DFT results

Calculations on Hf$_3$TiPt$_6$Ni$_6$ [No. 42] with PBEsol yield an energy relative to the composition-weighted average of Ti$_2$Pt$_3$Ni$_3$ and Hf$_2$Pt$_3$Ni$_3$ in their Pmmm forms of 5.704 meV/atom.